{"formula": "B substituting for Si at the (114)[1-10] symmetric tilt grain boundary in C11b MoSi2", "case": "substituting for Si 0.7 Å from the boundary plane, one solute atom per 0.81 nm²", "xc": "r2SCAN", "remark": "not checked against measurements", "segregation energy relative to a substitutional site in bulk MoSi2 (negative = favorable segregation) [eV]": -0.96}
{"formula": "Cl substituting for Si at the coincidence interface of tetragonal MoSi2(110) with β-Si3N4(0001)", "case": "one solute atom per 0.53 nm², matched at 3:1 surface cells, rotated by 29.9°, Si3N4 strained by 3.1% and 2.8%", "xc": "RPBE", "remark": "not checked against measurements; an idealized interface, with no sites tried inside the Si3N4", "ΔE_seg for the lowest-energy segregation site, bulk MoSi2 substitutional reference (negative = attractive) [eV]": -2.93}
{"formula": "substitutional P on Si sites at the MoSi2(110)/TiN(111) interface (tetragonal MoSi2, Ti-terminated TiN)", "case": "substitution at the most compressed Si site, coverage one solute per 0.71 nm², 4 and 9 surface cells matched, relative rotation 0.1°, TiN strained 0.9% and 0.6%", "xc": "r2SCAN", "remark": "not checked against measurements; an idealized interface, with no sites tried inside the TiN", "segregation energy relative to a substitutional site in bulk MoSi2 (negative = favorable segregation) [eV]": -0.58}
{"formula": "S substituting for Si at the coincidence interface of tetragonal MoSi2(110) with Ta-terminated WC-type TaN(0001)", "case": "one impurity atom per 0.71 nm², near-coincidence match of 4:9 surface cells, in-plane rotation 0.1°, misfit accommodated by straining TaN 2.8% and 2.5%", "xc": "PBEsol", "remark": "not checked against measurements; an idealized interface, with no sites tried inside the TaN", "ΔE_seg for the lowest-energy segregation site, bulk MoSi2 substitutional reference (negative = attractive) [eV]": -1.00}